Simulation summary

- BaSr3Pb4Bi4S2 in No. 38: SevenNet-l3i5 (machine-learned potential) (remark: without LO-TO splitting) highest optical phonon frequency at Γ 241 cm-1
- TlHgSbBr6 in No. 149: PET-OMAD-S (machine-learned potential) (remark: without LO-TO splitting) highest optical phonon frequency at Γ 153 cm-1
- Fe-Ga compound FeGa in No. 221: GAM (remark: without LO-TO splitting) highest optical phonon frequency at Γ 266 cm-1
- uranium bismuth oxide (UBi2O6) in No. 164, ε_biax = +1.5% in the (0001) plane: DFT (r2SCAN) (remark: without LO-TO splitting) highest optical phonon frequency at Γ 645 cm-1